Calculated properties

## amorphous-phase InGaZnO4, O atom (neighbours Zn at 1.91 Å (which has 4 O), Zn at 1.96 Å (5 O), Zn at 1.99 Å (5 O), Zn at 2.07 Å (4 O)), no defects, quench #6, broadening = 1 eV, energy calibrated to expt. ZnO peak
r2SCAN with a full core hole results
remark: not checked against measurements; a learned potential made the glass
peak cross-section of the O K-edge absorption (1st of 3 peaks): 1.14 Mb
peak cross-section of the O K-edge absorption (2nd of 3 peaks): 0.59 Mb
peak cross-section of the O K-edge absorption (3rd of 3 peaks): 0.59 Mb

## amorphous ternary oxide containing indium and zinc in a mole ratio of 1 to 1, O atom (neighbours Zn at 1.96 Å (which has 5 O), Zn at 1.97 Å (4 O), Zn at 2.04 Å (4 O), In at 2.17 Å (6 O)), no defects, quench #2, broadening = 1 eV, energy calibrated to expt. ZnO peak
r2SCAN with a full core hole results
remark: not checked against measurements; a learned potential made the glass
peak cross-section of the O K-edge absorption (1st of 3 peaks): 1.25 Mb
peak cross-section of the O K-edge absorption (2nd of 3 peaks): 0.81 Mb
peak cross-section of the O K-edge absorption (3rd of 3 peaks): 0.43 Mb

## amorphous ternary oxide containing indium and zinc in a mole ratio of 1 to 3, O atom (of a hydroxyl; neighbours Zn at 1.94 Å (which has 4 O), Zn at 1.97 Å (4 O), Zn at 2.09 Å (4 O); H at 1.015 Å; 1.02 Å from the defect) at interstitial H (charge +1; as a hydroxyl; nearest metals Zn at 2.4 Å, Zn at 2.5 Å, Zn at 2.5 Å, Zn at 2.5 Å and In at 2.6 Å), broadening = 1 eV, energy calibrated to expt. ZnO peak
r2SCAN with a full core hole results
remark: not checked against measurements; a learned potential made the glass
peak cross-section of the O K-edge absorption (1st of 3 peaks): 1.29 Mb
peak cross-section of the O K-edge absorption (2nd of 3 peaks): 0.91 Mb
peak cross-section of the O K-edge absorption (3rd of 3 peaks): 0.51 Mb

## amorphous In-Ga-Zn oxide (In:Ga:Zn = 1:1:4), O atom (neighbours Zn at 1.91 Å (which has 4 O), Zn at 1.99 Å (4 O), Zn at 2.06 Å (4 O), In at 2.17 Å (6 O)), defect-free, quenched sample 2, 1 eV broadening, energy scale calibrated to ZnO's measured peak
r2SCAN with half a core hole results
remark: not checked against measurements; a learned potential made the glass
peak cross-section of the O K-edge absorption (1st of 4 peaks): 1.29 Mb
peak cross-section of the O K-edge absorption (2nd of 4 peaks): 1.32 Mb
peak cross-section of the O K-edge absorption (3rd of 4 peaks): 0.63 Mb
peak cross-section of the O K-edge absorption (4th of 4 peaks): 0.43 Mb

## amorphous In2O3, O atom (neighbours In at 2.04 Å (which has 5 O), In at 2.24 Å (5 O), In at 2.26 Å (6 O), In at 2.29 Å (7 O); 2.7 Å from the defect) at an O vacancy (charge 0; the missing O was bonded to 4 In; nearest metals In at 1.6 Å, In at 1.8 Å, In at 2.4 Å, In at 2.5 Å and In at 3.7 Å), 1 eV broadening, energy scale calibrated to ZnO's measured peak
r2SCAN with half a core hole results
remark: not checked against measurements; a learned potential made the glass
peak cross-section of the O K-edge absorption (1st of 4 peaks): 1.16 Mb
peak cross-section of the O K-edge absorption (2nd of 4 peaks): 0.79 Mb
peak cross-section of the O K-edge absorption (3rd of 4 peaks): 0.78 Mb
peak cross-section of the O K-edge absorption (4th of 4 peaks): 0.47 Mb

## amorphous ternary oxide containing indium and gallium in a mole ratio of 1 to 1, O atom (of a hydroxyl; neighbours Ga at 1.88 Å (which has 4 O), Ga at 2.12 Å (5 O), In at 2.39 Å (6 O); H at 0.999 Å; 1.0 Å from the defect) at interstitial H (charge +1; as a hydroxyl; nearest metals Ga at 2.3 Å, Ga at 2.3 Å, Ga at 2.5 Å, Ga at 2.9 Å and In at 3.2 Å), broadening = 1 eV, energy calibrated to expt. ZnO peak
r2SCAN with a full core hole results
remark: not checked against measurements; a learned potential made the glass
peak cross-section of the O K-edge absorption (1st of 3 peaks): 0.79 Mb
peak cross-section of the O K-edge absorption (2nd of 3 peaks): 1.35 Mb
peak cross-section of the O K-edge absorption (3rd of 3 peaks): 1.23 Mb

## amorphous multicomponent oxide with In, Ga and Zn cations in a mole ratio of 2:1:1, O atom (neighbours In at 2.05 Å (which has 5 O), Ga at 2.07 Å (5 O), In at 2.24 Å (6 O), In at 2.31 Å (5 O)), no defects, quench #1, broadening = 1 eV, energy calibrated to expt. ZnO peak
r2SCAN with a full core hole results
remark: not checked against measurements; a learned potential made the glass
peak cross-section of the O K-edge absorption (1st of 3 peaks): 1.19 Mb
peak cross-section of the O K-edge absorption (2nd of 3 peaks): 0.93 Mb
peak cross-section of the O K-edge absorption (3rd of 3 peaks): 0.41 Mb

## amorphous multicomponent oxide with In, Ga and Zn cations in a mole ratio of 4:1:1, O atom (neighbours Ga at 1.79 Å (which has 4 O), Zn at 1.90 Å (4 O), In at 2.06 Å (6 O)), no defects, quench #1, broadening = 1 eV, energy calibrated to expt. ZnO peak
LAK with a full core hole on r2SCAN geometries results
remark: not checked against measurements; a learned potential made the glass
peak cross-section of the O K-edge absorption (1st of 3 peaks): 1.04 Mb
peak cross-section of the O K-edge absorption (2nd of 3 peaks): 0.84 Mb
peak cross-section of the O K-edge absorption (3rd of 3 peaks): 0.36 Mb

## amorphous In-Ga-Zn oxide (In:Ga:Zn = 3:1:2), O atom (neighbours Ga at 1.86 Å (which has 5 O), Zn at 1.98 Å (4 O), Zn at 2.16 Å (5 O), In at 2.21 Å (5 O)), defect-free, quenched sample 2, 1 eV broadening, energy scale calibrated to ZnO's measured peak
r2SCAN with half a core hole results
remark: not checked against measurements; a learned potential made the glass
peak cross-section of the O K-edge absorption (1st of 3 peaks): 1.29 Mb
peak cross-section of the O K-edge absorption (2nd of 3 peaks): 0.84 Mb
peak cross-section of the O K-edge absorption (3rd of 3 peaks): 0.93 Mb

## amorphous multicomponent oxide with In, Ga and Zn cations in a mole ratio of 1:2:1, O atom (neighbours Zn at 1.92 Å (which has 4 O), Ga at 1.95 Å (5 O), In at 2.19 Å (5 O), In at 2.22 Å (6 O)), no defects, quench #3, broadening = 1 eV, energy calibrated to expt. ZnO peak
r2SCAN with a full core hole results
remark: not checked against measurements; a learned potential made the glass
peak cross-section of the O K-edge absorption (1st of 2 peaks): 1.08 Mb
peak cross-section of the O K-edge absorption (2nd of 2 peaks): 0.88 Mb

## amorphous multicomponent oxide with In, Ga and Zn cations in a mole ratio of 4:2:3, O atom (neighbours Zn at 2.01 Å (which has 4 O), In at 2.12 Å (5 O), In at 2.21 Å (6 O), In at 2.33 Å (6 O)), no defects, quench #1, broadening = 1 eV, energy calibrated to expt. ZnO peak
r2SCAN with half a core hole results
remark: not checked against measurements; a learned potential made the glass
peak cross-section of the O K-edge absorption (1st of 2 peaks): 1.16 Mb
peak cross-section of the O K-edge absorption (2nd of 2 peaks): 1.08 Mb

## amorphous In-Ga-Zn oxide (In:Ga:Zn = 2:2:1), O atom (neighbours Zn at 1.91 Å (which has 4 O), In at 2.14 Å (6 O), In at 2.18 Å (5 O), In at 2.25 Å (6 O)), defect-free, quenched sample 1, 1 eV broadening, energy scale calibrated to ZnO's measured peak
LAK with a full core hole on r2SCAN geometries results
remark: not checked against measurements; a learned potential made the glass
peak cross-section of the O K-edge absorption (1st of 3 peaks): 0.78 Mb
peak cross-section of the O K-edge absorption (2nd of 3 peaks): 0.89 Mb
peak cross-section of the O K-edge absorption (3rd of 3 peaks): 0.40 Mb